[r2SCAN+rVV10] a parallel bilayer of CdCl2 on HfSe2 in AbC CaB stacking, sites lettered from the bottom, anions in capitals, strained to a common lattice (remark: not checked against measurements): energy relative to AbC AbC stacking = 64.47 meV per unit cell, interlayer spacing between the facing atomic planes = 3.717 Å, electrostatic potential step (vacuum above minus below) = 63.8 mV
[HSE06-D3(BJ) on r2SCAN+rVV10 geometries] a bilayer of SnSSe (Se-Sn-S from the bottom) on PtSe2 in AbC CaB stacking, sites lettered from the bottom, anions in capitals, strained to a common lattice (remark: not checked against measurements; sensitive to the layer spacing, which this method didn't relax): energy relative to AbC AbC stacking = 154.06 meV per unit cell